{"compound": "Sr3Mg7Sn4", "space_group": "C2/m", "method": "r2SCAN", "n(Sn 5s) per atom summed over filled states": 1.7, "mean energy of the filled tin 5s states measured from the Fermi level [eV]": -7.40, "n(Sn 5p) per atom summed over filled states": 4.4, "mean energy of the filled tin 5p states measured from the Fermi level [eV]": -2.05}
{"compound": "Ag₂HgPdCl₆", "space_group": "P1̄", "method": "r2SCAN+rVV10", "n(Ag 4d) per atom summed over filled states": 9.9, "silver 4d band centre (filled states only, valence band top at zero) [eV]": -2.12, "n(Hg 5d) per atom summed over filled states": 9.9, "mercury 5d band centre (filled states only, valence band top at zero) [eV]": -6.19, "n(Pd 4d) per atom summed over filled states": 8.8, "palladium 4d band centre (filled states only, valence band top at zero) [eV]": -1.94}
{"compound": "InGa₅Sn", "space_group": "P4/mmm", "method": "r2SCAN", "n(In 5s) per atom summed over filled states": 1.1, "mean energy of the filled indium 5s states measured from the Fermi level [eV]": -4.96, "n(In 5p) per atom summed over filled states": 1.7, "mean energy of the filled indium 5p states measured from the Fermi level [eV]": -4.66, "n(Ga 4s) per atom summed over filled states": 1.3, "mean energy of the filled gallium 4s states measured from the Fermi level [eV]": -5.33}
{"compound": "YScCr₂Si₂C", "space_group": "Cm", "method": "r2SCAN", "n(Y 4d) per atom summed over filled states": 2.2, "n(Sc 3d) per atom summed over filled states": 1.8, "mean energy of the filled scandium 3d states measured from the Fermi level [eV]": -2.28, "n(Cr 3d) per atom summed over filled states": 5.1, "mean energy of the filled chromium 3d states measured from the Fermi level [eV]": -2.38, "n(Si 3p) per atom summed over filled states": 3.1}
{"compound": "TlGaPaCl₆", "space_group": "P3̄1c", "method": "r2SCAN+rVV10", "n(Tl 6s) per atom summed over filled states": 2.0, "thallium 6s band centre (filled states only, valence band top at zero) [eV]": -5.04, "n(Tl 6p) per atom summed over filled states": 0.7, "n(Ga 4s) per atom summed over filled states": 2.0, "gallium 4s band centre (filled states only, valence band top at zero) [eV]": -3.96, "n(Ga 4p) per atom summed over filled states": 0.8}
{"compound": "BaLaCu₂Sb₂", "space_group": "P3̄m1", "method": "r2SCAN+rVV10", "n(Cu 3d) per atom summed over filled states": 9.8, "mean energy of the filled copper 3d states measured from the Fermi level [eV]": -3.36, "n(Sb 5s) per atom summed over filled states": 1.6, "mean energy of the filled antimony 5s states measured from the Fermi level [eV]": -9.87, "n(Sb 5p) per atom summed over filled states": 4.2, "mean energy of the filled antimony 5p states measured from the Fermi level [eV]": -2.97}
{"compound": "CaMg2Zn", "space_group": "P4/nmm", "method": "r2SCAN", "n(Zn 3d) per atom summed over filled states": 10, "mean energy of the filled zinc 3d states measured from the Fermi level [eV]": -7.32}
{"compound": "Sr₂CeZnS₅", "space_group": "Cmc2₁", "method": "r2SCAN", "n(Ce 5d) per atom summed over filled states": 2.2, "n(Ce 4f) per atom summed over filled states": 1.0, "cerium 4f band centre (filled states only, valence band top at zero) [eV]": -1.00, "n(Zn 3d) per atom summed over filled states": 10, "zinc 3d band centre (filled states only, valence band top at zero) [eV]": -6.00, "n(S 3p) per atom summed over filled states": 5.0}
{"compound": "KNaSmNbO₅", "space_group": "P4/nmm", "method": "r2SCAN", "n(O 2p) per atom summed over filled states": 5.0, "oxygen 2p band centre (filled states only, valence band top at zero) [eV]": -1.98}
{"compound": "Ca2Pt3ZnGa4", "space_group": "P-4m2", "method": "r2SCAN", "n(Pt 5d) per atom summed over filled states": 9.1, "mean energy of the filled platinum 5d states measured from the Fermi level [eV]": -3.62, "n(Zn 3d) per atom summed over filled states": 9.9, "mean energy of the filled zinc 3d states measured from the Fermi level [eV]": -7.62, "n(Ga 4s) per atom summed over filled states": 1.3, "mean energy of the filled gallium 4s states measured from the Fermi level [eV]": -6.76}
{"compound": "Gd2PuO6", "space_group": "Immm", "method": "r2SCAN+U", "n(Gd 5d) per atom summed over filled states": 1.1, "gadolinium 5d band centre (filled states only, valence band top at zero) [eV]": -3.21, "n(Gd 4f) per atom summed over filled states": 7.1, "gadolinium 4f band centre (filled states only, valence band top at zero) [eV]": -2.59, "n(Pu 6d) per atom summed over filled states": 1.4, "plutonium 6d band centre (filled states only, valence band top at zero) [eV]": -3.93}
{"compound": "ScPd₂Ga₂Sn", "space_group": "P3̄m1", "method": "r2SCAN", "n(Ga 4p) per atom summed over filled states": 2.1, "mean energy of the filled gallium 4p states measured from the Fermi level [eV]": -3.56, "n(Sn 5s) per atom summed over filled states": 1.3, "mean energy of the filled tin 5s states measured from the Fermi level [eV]": -7.53, "n(Sn 5p) per atom summed over filled states": 2.5, "mean energy of the filled tin 5p states measured from the Fermi level [eV]": -3.63}
{"compound": "ordered Sn₀.₅Ge₀.₅O₂", "space_group": "I4₁md", "method": "r2SCAN", "n(Ge 4p) per atom summed over filled states": 1.0, "germanium 4p band centre (filled states only, valence band top at zero) [eV]": -4.82, "n(O 2p) per atom summed over filled states": 5.0, "oxygen 2p band centre (filled states only, valence band top at zero) [eV]": -2.87}
{"compound": "BaPdCuAl", "space_group": "R3m", "method": "r2SCAN", "n(Al 3p) per atom summed over filled states": 2.6, "mean energy of the filled aluminum 3p states measured from the Fermi level [eV]": -2.54}
{"compound": "La₂PdO₄", "space_group": "P4/ncc", "method": "r2SCAN", "n(O 2p) per atom summed over filled states": 4.8, "oxygen 2p band centre (filled states only, valence band top at zero) [eV]": -2.73}
{"compound": "Y2Cu2In3", "space_group": "C2/m", "method": "r2SCAN", "n(Y 4d) per atom summed over filled states": 2.1, "mean energy of the filled yttrium 4d states measured from the Fermi level [eV]": -1.93, "n(Cu 3d) per atom summed over filled states": 9.7, "mean energy of the filled copper 3d states measured from the Fermi level [eV]": -3.35, "n(In 5s) per atom summed over filled states": 1.1, "mean energy of the filled indium 5s states measured from the Fermi level [eV]": -6.08}
{"compound": "CaZn(CO3)2", "space_group": "R-3", "method": "r2SCAN", "n(Zn 3d) per atom summed over filled states": 10, "zinc 3d band centre (filled states only, valence band top at zero) [eV]": -4.04, "n(C 2p) per atom summed over filled states": 1.4, "carbon 2p band centre (filled states only, valence band top at zero) [eV]": -6.26, "n(O 2p) per atom summed over filled states": 4.9, "oxygen 2p band centre (filled states only, valence band top at zero) [eV]": -3.38}
{"compound": "CH₇N₃O₄S", "space_group": "P2₁/c", "method": "r2SCAN+rVV10", "n(N 2p) per atom summed over filled states": 4.2, "nitrogen 2p band centre (filled states only, valence band top at zero) [eV]": -4.70, "n(S 3p) per atom summed over filled states": 1.3, "sulfur 3p band centre (filled states only, valence band top at zero) [eV]": -6.19}
{"compound": "RbGd(SeO₄)₂", "space_group": "C2/m", "method": "r2SCAN", "n(Rb 4p) per atom summed over filled states": 6.0, "rubidium 4p band centre (filled states only, valence band top at zero) [eV]": -7.67, "n(Gd 5d) per atom summed over filled states": 1.1, "gadolinium 5d band centre (filled states only, valence band top at zero) [eV]": -3.03, "n(Gd 4f) per atom summed over filled states": 7.1, "gadolinium 4f band centre (filled states only, valence band top at zero) [eV]": -2.06}
{"compound": "Rb₂U₃ZrO₁₂", "space_group": "R3̄m", "method": "r2SCAN", "n(Zr 4d) per atom summed over filled states": 1.7, "zirconium 4d band centre (filled states only, valence band top at zero) [eV]": -3.13, "n(O 2p) per atom summed over filled states": 4.6, "oxygen 2p band centre (filled states only, valence band top at zero) [eV]": -2.04}
{"compound": "C8H6N2O", "space_group": "P21/c", "method": "r2SCAN+rVV10", "n(C 2p) per atom summed over filled states": 2.7, "carbon 2p band centre (filled states only, valence band top at zero) [eV]": -4.88, "n(H 1s) per atom summed over filled states": 0.7, "hydrogen 1s band centre (filled states only, valence band top at zero) [eV]": -6.00, "n(O 2p) per atom summed over filled states": 4.7, "oxygen 2p band centre (filled states only, valence band top at zero) [eV]": -2.91}
{"compound": "BaMg₁₃", "space_group": "Fm3̄c", "method": "r2SCAN", "n(Ba 5p) per atom summed over filled states": 6.0, "mean energy of the filled barium 5p states measured from the Fermi level [eV]": -14.26}
{"compound": "TlCdInBr₄", "space_group": "P2₁/m", "method": "r2SCAN+rVV10", "n(Tl 6s) per atom summed over filled states": 2.0, "thallium 6s band centre (filled states only, valence band top at zero) [eV]": -3.91, "n(Tl 6p) per atom summed over filled states": 0.8, "n(Cd 4d) per atom summed over filled states": 10, "cadmium 4d band centre (filled states only, valence band top at zero) [eV]": -7.92, "n(In 5s) per atom summed over filled states": 1.9}
{"compound": "RbMgBrCl₂", "space_group": "P4/mmm", "method": "r2SCAN+rVV10", "n(Rb 4p) per atom summed over filled states": 6.0, "rubidium 4p band centre (filled states only, valence band top at zero) [eV]": -8.86, "n(Br 4p) per atom summed over filled states": 5.8, "bromine 4p band centre (filled states only, valence band top at zero) [eV]": -1.20, "n(Cl 3p) per atom summed over filled states": 5.8, "chlorine 3p band centre (filled states only, valence band top at zero) [eV]": -1.68}
{"compound": "GdNpPO", "space_group": "Pmc2₁", "method": "r2SCAN", "n(Gd 5d) per atom summed over filled states": 1.8, "gadolinium 5d band centre (filled states only, valence band top at zero) [eV]": -3.10, "n(Gd 4f) per atom summed over filled states": 7.1, "gadolinium 4f band centre (filled states only, valence band top at zero) [eV]": -5.52, "n(Np 6d) per atom summed over filled states": 1.9, "neptunium 6d band centre (filled states only, valence band top at zero) [eV]": -3.51}
{"compound": "TlH₆As₃O₁₁", "space_group": "C2/m", "method": "r2SCAN", "n(Tl 6s) per atom summed over filled states": 2.0, "thallium 6s band centre (filled states only, valence band top at zero) [eV]": -1.99, "n(Tl 6p) per atom summed over filled states": 0.4, "thallium 6p band centre (filled states only, valence band top at zero) [eV]": -2.58, "n(H 1s) per atom summed over filled states": 0.3, "hydrogen 1s band centre (filled states only, valence band top at zero) [eV]": -6.69}
{"compound": "La₆ScZn₅", "space_group": "Cmmm", "method": "r2SCAN", "n(Zn 3d) per atom summed over filled states": 9.9, "mean energy of the filled zinc 3d states measured from the Fermi level [eV]": -7.15}
{"compound": "Nb₄FeBi₂", "space_group": "I4/mcm", "method": "r2SCAN", "n(Bi 6p) per atom summed over filled states": 3.4, "mean energy of the filled bismuth 6p states measured from the Fermi level [eV]": -3.43}
{"compound": "KCuUSe4", "space_group": "P21/m", "method": "r2SCAN+rVV10", "n(K 3p) per atom summed over filled states": 6.0, "mean energy of the filled potassium 3p states measured from the Fermi level [eV]": -13.61, "n(Cu 3d) per atom summed over filled states": 9.6, "mean energy of the filled copper 3d states measured from the Fermi level [eV]": -2.49, "n(U 6d) per atom summed over filled states": 2.6, "n(U 5f) per atom summed over filled states": 2.8}
{"compound": "Ba₂IrBiN", "space_group": "P4/mmm", "method": "r2SCAN+rVV10", "n(Ba 5p) per atom summed over filled states": 6.0, "mean energy of the filled barium 5p states measured from the Fermi level [eV]": -13.65, "n(Ir 5d) per atom summed over filled states": 7.6, "mean energy of the filled iridium 5d states measured from the Fermi level [eV]": -2.43, "n(Bi 6s) per atom summed over filled states": 1.8, "mean energy of the filled bismuth 6s states measured from the Fermi level [eV]": -10.16}
{"compound": "Er₉Fe₁₀Ge₁₀", "space_group": "Immm", "method": "r2SCAN", "n(Ge 4p) per atom summed over filled states": 3.2, "mean energy of the filled germanium 4p states measured from the Fermi level [eV]": -2.99}
{"compound": "Y₂MgGeO₆", "space_group": "R3̄", "method": "r2SCAN", "n(Y 4d) per atom summed over filled states": 1.2, "yttrium 4d band centre (filled states only, valence band top at zero) [eV]": -2.38, "n(Ge 4s) per atom summed over filled states": 0.5, "germanium 4s band centre (filled states only, valence band top at zero) [eV]": -6.97, "n(Ge 4p) per atom summed over filled states": 0.9, "germanium 4p band centre (filled states only, valence band top at zero) [eV]": -4.20}